Crystal & Space group & Theory & Bulk modulus K [GPa] \\
\hline
As$_{2}$Ca$_{9}$Se$_{6}$ & P-31m, trigonal & r2SCAN & 42 \\